germanium (Ge), v_Ge–Fᵢ pair, at the measured lattice, charge -2, spin 1/2, about C1 symmetry / DD-PBE0 on HSE06 geometries (remark: probably depends on the cell's size; sensitive to the k-mesh) / net unpaired spin on all fluorine atoms combined: 0.02 electrons / net unpaired spin on all germanium atoms combined: 0.98 electrons